PBEsol run on Ge3 Ni1 Pt2 Zr3 (No. 44) finished: electron effective mass = 0.92 electron masses
SCAN+rVV10 run on Cs3H2F (Immm) (remark: doubtful) finished: electron effective mass = 0.78 electron masses
rev-vdW-DF2 run on Ge4Bi3SbS4Te6 (Cm) (remark: doubtful) finished: electron effective mass = 0.23 electron masses
PBEsol run on O12 Se1 W3 (No. 148) (remark: doubtful) finished: electron effective mass = 0.84 electron masses
r²SCAN run on Bi2 O6 Sc1 Y1 (No. 1) (remark: doubtful) finished: electron effective mass = 1.12 electron masses
WC run on Sr3PbO4 (Pm-3m) finished: electron effective mass = 0.32 electron masses
PBEsol run on Ag1 Cu2 In1 Se4 Ti1 (No. 111) finished: electron effective mass = 0.67 electron masses
SOGGA run on Ba2 Bi1 O6 Sc1 (No. 148) finished: electron effective mass = 0.54 electron masses
mBEEF run on C1 S1 Se2 Tl2 (No. 9) finished: electron effective mass = 1.77 electron masses
PBEsol run on Ca1 N1 O2 Ta1 (No. 140) finished: electron effective mass = 0.34 electron masses
PBEsol run on Ge3 O12 Si1 Zn4 (No. 2) finished: electron effective mass = 0.25 electron masses
PBEsol run on Ac1 Cu1 F6 (No. 166) finished: electron effective mass = 1.16 electron masses
LDA run on C2 Ca1 F6 O6 S2 (No. 148), freestanding sheet, layer number N = 1 finished: electron effective mass = 0.73 electron masses
TM run on Pt1 Se4 Te1 (No. 2), freestanding sheet, thickness of 3 layers (remark: doubtful) finished: electron effective mass = 0.46 electron masses
r2SCAN+D3(BJ) run on Bi5 S2 Sb1 Te7 (No. 8), freestanding sheet, layer number N = 1 finished: electron effective mass = 0.18 electron masses
rVV10 run on Re2SSeTe2 (P-1) (remark: doubtful) finished: electron effective mass = 1.39 electron masses
SCAN+rVV10 run on Cd3HgSSe3 (Amm2) finished: electron effective mass = 0.05 electron masses
MS-B86bl run on Ag1 Cl6 Rb2 Rh1 (No. 225) finished: electron effective mass = 0.44 electron masses
EV93 run on Cd3SSeTe (Cc) finished: electron effective mass = 0.13 electron masses
HSE06 run on Cd1 K1 S4 Si1 Tl1 (No. 23) (remark: doubtful) finished: electron effective mass = 0.88 electron masses
EV93 run on NaAlSe2 (I-42d) finished: electron effective mass = 0.27 electron masses
WC run on As1 Ge1 P1 Zn1 (No. 9) finished: electron effective mass = 0.05 electron masses
HSE06 run on ordered Mg₀.₅Cd₀.₅Se (No. 122) finished: electron effective mass = 0.17 electron masses
HISS run on Ca1 Cl2 O4 (No. 68), freestanding sheet, layer number N = 1 finished: electron effective mass = 0.98 electron masses